With r2SCAN and r2SCAN+rVV10, we obtain for K2SnAs2S6 (space group P-3, No. 147) a maximum polar LO phonon wavenumber of 405 cm^-1. Calculations on n-type conduction in CsYMo2O8 (space group P2/c, No. 13) with HSE06 with spin–orbit coupling yield a thermopower at 900 K for a doping level of 1e+18 cm⁻³ of -788 μV K⁻¹, a thermopower at 900 K for a doping level of 1e+19 cm⁻³ of -589 μV K⁻¹, a thermopower at 900 K for a doping level of 1e+20 cm⁻³ of -392 μV K⁻¹ and a thermopower at 900 K for a doping level of 1e+21 cm⁻³ of -200 μV K⁻¹. With r2SCAN+U, we obtain for BaCr(PO4)2 (space group C2/m, No. 12) (evaluated at temperature T = 300 K) a lattice thermal conductivity (κl) along [100] of 2.8 W m⁻¹ K⁻¹, a lattice thermal conductivity along the b axis of 4.7 W m⁻¹ K⁻¹ and a κ_lat (c axis) of 2.3 W m⁻¹ K⁻¹. With r2SCAN with spin–orbit coupling, we obtain for n-type conduction in alpha-AgGaO2 (space group R-3m, No. 166) (remark: The undoped crystal's own electrons and holes change the coefficient by 10 μV/K or more up to 10¹⁸ per cm³ at 900 K, and the second set's often at heavier doping and lower temperature too. Those values hang on the gap, and on giving electrons and holes the same relaxation time. r2SCAN usually makes a gap too narrow. HSE06 gives these bands a gap of 2.01 eV) a thermopower at 600 K for a doping level of 1e+18 cm⁻³ of -458 μV K⁻¹, a thermopower at 600 K for a doping level of 1e+19 cm⁻³ of -265 μV K⁻¹ and a thermopower at 600 K for a doping level of 1e+20 cm⁻³ of -102 μV K⁻¹.